First-principles data

Crystal & Space group & System & Functional & Result \\
\hline
cubic antiperovskite Ca$_{3}$NSb & - & - & HSE06@PBE & calculated min. direct gap 1.318 eV \\
cubic ZnO & F-43m, cubic & +2.4% equibiaxial strain in (001), other strain components zero & PET-OMat-S+D3(BJ) (machine-learned potential) & minimum optical phonon frequency ω$_{min}$ at the Γ point (imaginary modes negative) 336.3 cm-1 \\